With r2SCAN, we obtain for YbCoGa5 [P4/mmm] a net magnetic moment μ of 0.00 μB per atom.
With r2SCAN, we obtain for wolframite-type nickel molybdate [P2/c] a net magnetic moment μ of 0.00 μB per atom.
Calculations on Tl3MoO3F3 [R3] with r2SCAN yield a net magnetic moment μ of 0.00 μB per atom.
Calculations on ordered K0.5Na0.5LiCO3 [P-3] with r2SCAN+rVV10 yield a net magnetic moment μ of 0.00 μB per atom.
Calculations on In7Ta4F24 [P-1] with r2SCAN+rVV10 yield a net magnetic moment μ of 0.00 μB per atom.
Calculations on Al2ZrTe4Cl2 [P-3m1] with r2SCAN+D4 yield a net magnetic moment μ of 0.00 μB per atom.
With r2SCAN+rVV10, we obtain for Zn5O4Cl2 [P-4m2] a net magnetic moment μ of 0.00 μB per atom.
With r2SCAN+rVV10, we obtain for Na2GeSeCl2 [Pmn2_1] a net magnetic moment μ of 0.00 μB per atom.
With r2SCAN, we obtain for Ba2HfS4 [I4/mmm] a net magnetic moment μ of 0.00 μB per atom.
Calculations on ScF3 (scandium fluoride) [Pnma] with PBEsol yield a net magnetic moment μ of 0.00 μB per atom.
Calculations on schafarzikite (FeSb2O4) with r2SCAN yield a net magnetic moment μ of 0.00 μB per atom.
Calculations on PtNbNBr4 [C2] with r2SCAN+rVV10 yield a net magnetic moment μ of 0.00 μB per atom.
Calculations on CsCu4Se3 [P4/mmm] with r2SCAN+rVV10 yield a net magnetic moment μ of 0.00 μB per atom.
With r2SCAN+rVV10, we obtain for MgCuGe [Pnma] a net magnetic moment μ of 0.00 μB per atom.
Calculations on RbCd4As3 [P4/mmm] with r2SCAN+rVV10 yield a net magnetic moment μ of 0.00 μB per atom.
Calculations on Li2MoO4·H2O [P2_1] with PBEsol yield a net magnetic moment μ of 0.00 μB per atom.
With r2SCAN, we obtain for Ca4Ga3Si5 [Pmm2] a net magnetic moment μ of 0.00 μB per atom.
With r2SCAN, we obtain for NaCaAs [P-62m] a net magnetic moment μ of 0.00 μB per atom.
Calculations on IrSI [F-43m] with r2SCAN yield a net magnetic moment μ of 0.00 μB per atom.
With r2SCAN+rVV10, we obtain for Rb2CuTaS4 [Fddd] a net magnetic moment μ of 0.00 μB per atom.
Calculations on BaAuIn3 [I4mm] with r2SCAN yield a net magnetic moment μ of 0.00 μB per atom.
Calculations on Ba5Hf3Sb2O15 [Cmcm] with r2SCAN yield a net magnetic moment μ of 0.00 μB per atom.
Calculations on Sr5Si3 [I4/mcm] with r2SCAN yield a net magnetic moment μ of 0.00 μB per atom.
With r2SCAN, we obtain for ZrSiS (zirconium silicon sulfide) [I4/mmm] a net magnetic moment μ of 0.00 μB per atom.
With r2SCAN+rVV10, we obtain for BiI3-type vanadium(III) bromide a net magnetic moment μ of 0.00 μB per atom.
Calculations on Pd2Sn [P6_3/mmc] with PBE yield a net magnetic moment μ of 0.00 μB per atom.
Calculations on RbCuZnI6 [P2] with r2SCAN+rVV10 yield a net magnetic moment μ of 0.00 μB per atom.
Calculations on CsBa3SnBi [R3m] with r2SCAN yield a net magnetic moment μ of 0.00 μB per atom.
With r2SCAN, we obtain for Li8B18O [P-3m1] a net magnetic moment μ of 0.00 μB per atom.
Calculations on ordered Hg0.5Zn0.5CrO4 [P-1] with r2SCAN+rVV10 yield a net magnetic moment μ of 0.00 μB per atom.
With r2SCAN, we obtain for LuPO4 (lutetium phosphate) [Cmcm] a net magnetic moment μ of 0.00 μB per atom.
With r2SCAN+rVV10, we obtain for RbAg2TaSe4 [Ama2] a net magnetic moment μ of 0.00 μB per atom.